Calculated properties

compound; space group; case; theory; result; experimental value
tetragonal MnSe; I-4m2; -; LAK; largest local spin magnetic moment μ_spin 4.387 Bohr magnetons; -
hexagonal AlPd₂Y; P6₃/mmc; -; OFR2; mean atomic volume 18 Å^3/atom; -
tetragonal AsLaPt; I4₁md; under biaxial strain of +1.5% in the (110) plane; DFT (r2SCAN); "DOS within ~0.2 eV of EF 0.417 states/eV per atom; strain energy 5.564 meV/atom; mean in-plane stress σ∥ (positive = tensile) 2.541 GPa"; -
orthorhombic CuHf; Cmme; -; hybrid DFT (HSE06); DOS within ~0.4 eV of EF 0.430 states/eV per atom; -
zinc-blende InP; F-43m; -; DFT (r2SCAN); "average lattice thermal conductivity at 300 K 77.74 W/m·K; isotropic average of the lattice thermal conductivity tensor at 300 K in the absence of isotopic disorder 78.61 W/m·K"; thermal conductivity = 68 W/(m K) (cubic, 300 K)
monoclinic N₃PSr₄; Cm; -; DFT (PBEsol); E_f -0.7 eV/atom; -
tetragonal Au₄Nb; I4/m; -; DFT (PBEsol); "DOS within ~0.2 eV of EF 0.927 states/eV per atom; isotropic shear modulus μ (Hill approximation) 31.93 GPa; polycrystalline Young's modulus (Hill) 90.71 GPa; elastic stiffness coefficient c11 223.4 GPa; elastic stiffness coefficient c12 175.9 GPa; elastic stiffness coefficient c13 174.1 GPa"; -
antifluorite Ca₂Sn; -; under uniaxial strain of +2% in the [001] direction, other dimensions fixed; hybrid DFT (HSE06); computed lowest direct bandgap 1.173 eV; unstrained Ca2Sn (Pnma): band gap = 0.9 eV (298 K)